Calculated properties

orthorhombic TiSi<sub>2</sub> (Fddd), P at a vacancy trap on the Ti sublattice, P coordinated by 7 Si and 4 Ti, one Si atom displaced from its own site onto the Ti sublattice
functional: r2SCAN
remark: not checked against measurements; the lowest interstitial has a host atom off its site, which may take a high barrier to reach; in the undisturbed crystal it would dissolve less, bind to vacancies more strongly and perhaps move faster
vacancy trapping energy of interstitial phosphorus with zero-point correction (positive when trapping is favorable): 1.93 eV

tetragonal MoSi<sub>2</sub> (I4/mmm), P at a vacancy trap on the Si sublattice, P coordination: 5 Mo + 9 Si
functional: r2SCAN+rVV10 on rescaled r2SCAN geometries
remark: not checked against measurements
interstitial P–vacancy binding energy without zero-point correction (positive = attractive): 7.93 eV
vacancy trap binding energy for the phosphorus interstitial (attraction positive, r2SCAN ZPVE included): 7.95 eV